First-principles data

PBE0@PBE run on monoclinic ordered MoS1.5Se0.5 (No. 12), sheet, 2 layers finished: calculated Eg^dir = 2.645 eV
HSE06 run on ScCu2GaO4 (P-3m1), (11-20) surface, 4.6 Å film finished: IP = 4.94 eV
PBEsol run on GaSe (gallium selenide), neutral Se monovacancy in a sheet, 36-atom cell finished: IP = 5.52 eV
TPSS run on tetragonal ordered PbS0.5Se0.5 (110) surface (No. 123), 12.0 Å film finished: IP = 4.35 eV
r2SCAN run on rhombohedral ordered In0.6Ga0.4As0.6Sb0.4 (11-20) surface (No. 160), 6.5 Å film finished: specific surface energy = 0.53 J/m^2
LDA run on trigonal Ni2In3 (No. 164), neutral antisite In on the Ni sublattice, 30-atom cell finished: average outward displacement of the defect's nearest neighbors = 0.098 Å, largest displacement of a host atom = 0.238 Å
PBEsol run on triclinic ordered Cs0.75K0.25TlO (No. 1) finished: ΔEf = -0.98 eV/atom
PBEsol+D3 run on rhombohedral Sb2SSeTe (No. 160) finished: calculated Eg^dir = 0.457 eV
PBEsol run on KCl (potassium chloride), Se at the Cl position, 1 in 16 finished: total magnetization of the cell = 1 Bohr magnetons
HSE03 run on Ba2Sn (Pnma), (010) surface, 11.4 Å film finished: calculated Eg^dir = 0.346 eV
r2SCAN run on Ba3SrS6 (Imm2) finished: ΔEf = -1.92 eV/atom
PBE run on trigonal Cd6S3SeTe2 (No. 156), P at the Te position (site 1 of 2), 1 in 6 finished: substitution energy E_sub = 1.14 eV